Simulation summary

[Sn(NH3)2(OH)(H2O)]+ in water, distorted seesaw, singlet / ωB97M-V/SMD//B3LYP-D4 with no outer waters / lowest Wiberg bond order from Sn to ammonia: 0.40 / highest Wiberg bond order from Sn to ammonia: 0.43 / Wiberg bond order from Sn to hydroxide: 0.64 / Wiberg bond order from Sn to water: 0.14